Computed values

We ran r2SCAN+rVV10 on trigonal HfZrSn3S5Se5 in P3m1, #156 (remark: doubtful: it includes the strain energy of another functional's geometry) and found that its energy of mixing from Zr2Sn3S5Se5 and Hf2Sn3S5Se5 in the P3m1 structure is 1.180 meV/atom.